{"formula": "cubic perovskite CaZrO3", "xc": "BLYP", "calculated band gap [eV]": 3.31}
{"formula": "SnAsSe3", "case": "sheet, two layers, parallel, Se over a deeper Se", "xc": "BEEF-vdW", "density of states within about 0.2 eV of the Fermi level [states/eV per atom]": 0.588, "binding energy of the two layers [J/m²]": 0.210}
{"formula": "orthorhombic ordered CrCoAl0.5Ga0.5", "sg": "Amm2, #38", "case": "m/n superlattice, m = 1, n = 1", "xc": "MACE-MPA-0 (machine-learned potential)", "bulk modulus [GPa]": 137}
{"formula": "CaO", "xc": "AM05", "Poisson's ratio (Hill average)": 0.211, "longitudinal speed of sound in a polycrystal [km/s]": 8.058, "transverse speed of sound in a polycrystal [km/s]": 4.877, "elastic Debye temperature [K]": 670.2, "experiment": "Poisson's ratio = 0.218 (rock salt, 298 K, Hill average of single-crystal constants, pulse ultrasonics), longitudinal speed of sound = 8.12 km/s (298 K), transverse speed of sound = 4.928 km/s (rock salt, single crystal, 298 K, Hill average from single-crystal constants, ultrasonic pulse), Debye temperature = 654 K (lime, from elastic constants)"}